DFT results

DFT (r2SCAN) run on Fe15Ir (Pm-3m, no. 221) finished: interband ε2 (3 eV) = 15, interband ε2 (5 eV) = 6.2
DFT (r2SCAN) run on Y2AsP (P4/mmm, no. 123) finished: interband ε2 (0.5 eV) = 0.94, interband ε2 (0.75 eV) = 0.52, interband ε2 (1 eV) = 6.3, interband ε2 (1.25 eV) = 10, interband ε2 (1.5 eV) = 12, interband ε2 (2 eV) = 10
DFT (r2SCAN) run on La3AgAu3 (Imm2, no. 44) finished: interband ε2 (0.5 eV) = 67, interband ε2 (0.75 eV) = 71, interband ε2 (1 eV) = 41, interband ε2 (1.25 eV) = 27, interband ε2 (1.5 eV) = 19, interband ε2 (2 eV) = 10
DFT (r2SCAN) run on PtAu2Sn2Bi2 (C2/m) finished: interband ε2 (3 eV) = 9.9, interband ε2 (5 eV) = 4.4